1. indium gallium zinc oxide, O knock-on, layered, Ga/Zn-ordered structure, axes b < a < c, bonded to 2 Ga and 2 Zn, 182-atom cell at 0 K, kicked about 3° off the line of one of its bonds, towards that neighbour, 3° from pointing at a bonded neighbour, 82° from the c axis, on a line that passes 0.1 Å from the Ga atom 1.9 Å ahead, one trajectory after a recoil of 35.7 eV: r2SCAN meta-GGA (remark: not checked against measurements) excess energy of the relaxed damaged cell over the undamaged cell 6.16 eV
2. GaP (space group F-43m), recoiling Ga atom, bonded to 4 P, 144-atom cell at 0 K, kicked along [0.34 0.92 -1], 49° from pointing at a bonded neighbour, on a line that passes 1.0 Å from the Ga atom 3.7 Å ahead: r2SCAN molecular dynamics (remark: not checked against measurements) stored energy E_stored of the relaxed displacement damage from a primary knock-on atom of 11.9 eV 6.43 eV
3. boron nitride, N knock-on, h-BN structure, bonded to 3 B, 192-atom cell, 0 K, r2SCAN+rVV10 lattice parameters, PKA direction [0.76 -1 0.24 -0.22] in four-index notation, 24° off-bond, 0.6 Å impact parameter on the B atom 1.3 Å ahead, individual trajectory, recoil energy 32.6 eV: RPBE on r2SCAN geometries (remark: not checked against measurements) excess energy of the relaxed damaged cell over the undamaged cell 8.89 eV
4. carborundum (space group P63mc), C knock-on, 4H, one of the inequivalent sites, 4 bonds to Si, 192-atom cell, T = 0 K, recoil ~3° off [000-1], 3° off the vector to a bonded neighbor, impact parameter b = 0.1 Å for Si lying 1.9 Å ahead, E_PKA = 97.2 eV, single run: RPBE on r2SCAN geometries (remark: not checked against measurements; run without spin, though a magnetic state lies lower) excess energy of the relaxed damaged cell over the undamaged cell 16.60 eV
5. Sb2Te3, recoiling Te atom, tetradymite structure, bonded to 6 Sb, 140-atom cell at 0 K, at r2SCAN+rVV10's lattice, kicked about 3° off [0001], 48° from pointing at a bonded neighbour, on a line that passes 2.4 Å from the Sb atom 2.1 Å ahead, one trajectory after a recoil of 10.9 eV: HSE06 on r2SCAN geometries (remark: not checked against measurements) excess energy of the relaxed damaged cell over the undamaged cell 3.11 eV
6. disilicon dinitride oxide, Si knock-on, sinoite structure, c < b < a, PKA bonded to 3 N and 1 O, 200-atom cell, 0 K, recoil along [-1 -0.34 0.94], 36° from the nearest bond direction, impact parameter 0.9 Å to the N atom 3.8 Å ahead: r2SCAN molecular dynamics (remark: not checked against measurements) stored energy E_stored of the relaxed displacement damage from a primary knock-on atom of 35.7 eV 16.16 eV
7. AlF3, recoiling Al atom, α-AlF3 structure, bonded to 6 F, 176-atom cell at 0 K, kicked about 3° off [10-10], 40° from pointing at a bonded neighbour, on a line that passes 1.1 Å from the F atom 1.4 Å ahead, one trajectory after a recoil of 81 eV: PBEsol on r2SCAN geometries (remark: not checked against measurements) excess energy of the relaxed damaged cell over the undamaged cell 7.25 eV
8. InP (space group F-43m), recoiling P atom, bonded to 4 In, 144-atom cell at 0 K, kicked about 3° off [111], 68° from pointing at a bonded neighbour, on a line that passes 2.2 Å from the In atom 4.4 Å ahead, one trajectory after a recoil of 9.09 eV: RPBE on r2SCAN geometries (remark: not checked against measurements) excess energy of the relaxed damaged cell over the undamaged cell 4.62 eV
9. tungsten(IV) selenide, W knock-on, 2H phase, Se coordination 6, 150 atoms, 0 K, r2SCAN+rVV10 a and c, Miller-Bravais recoil direction [-1 0.5 0.5 0.29], 24° from the nearest bond, impact parameter 1.0 Å relative to the Se atom 2.3 Å ahead: r2SCAN molecular dynamics (remark: not checked against measurements) stored energy E_stored of the relaxed displacement damage from a primary knock-on atom of 35.7 eV 14.31 eV